Simulation summary

We ran DFT (r2SCAN) on an O atom (bonded to 1 In and 2 Ga; 3.58 Å from the defect) at interstitial H (charge +1; as a hydroxyl; nearest metals Zn at 2.2 Å, Ga at 2.3 Å, In at 2.4 Å, In at 2.6 Å and Zn at 2.7 Å) in amorphous InGaZnO4 (remark: not checked against measurements; a learned potential made the glass; without the cell's charged background, about 0.2 eV higher per unit of positive charge; with the core hole its sign may differ) and found that its initial-state O 1s core-level shift (CLS) from the mean O binding energy in the defect-free film is 0.44 eV and its O 1s binding energy shift in the initial-state approximation, relative to the same atom without the defect is 0.19 eV.